First-principles data

When a B–Ca defect pair (B_Al–Ca_Al) in wurtzite aluminium nitride (P63mc) (charge +1, spin 1, about C1 symmetry, nucleus: Al with 4 N at 1.83 to 1.91 Å, 1.91 Å from the atom with the most spin) is calculated with HSE06 hybrid DFT, the quadrupole coupling constant CQ(²⁷Al) is 6.62 MHz, the asymmetry parameter η is 0.17, the integrated spin magnetization in the atom's Voronoi volume is -0.001 electrons, the l = 0 projected spin population in the atom's PAW sphere is -0.003 electrons, the Np↑ − Np↓ in the atom's PAW sphere is -0.005 electrons and the d-projected spin magnetization within the atom's PAW sphere is 0.004 electrons.